Simulation summary

With r2SCAN shifted to the HSE06 gap, we obtain for ZnBe2Se3 (Cc) a refractive index at 589 nm (at 17° from c) of 2.48, a refractive index at 589 nm (along b) of 2.50 and a refractive index at 589 nm (at 36° from a) of 2.50.